First-principles data

TiTaZn in Cmme by r2SCAN meta-GGA => formation energy -0.06 eV/atom
Mg4Pd3 in R-3 by r2SCAN meta-GGA => formation energy -0.62 eV/atom
La2Cu2AsO2Se in P4mm by r2SCAN meta-GGA => formation energy -2.07 eV/atom
Pb2Sn3Se6 in C2/m by r²SCAN+rVV10 => formation energy -0.47 eV/atom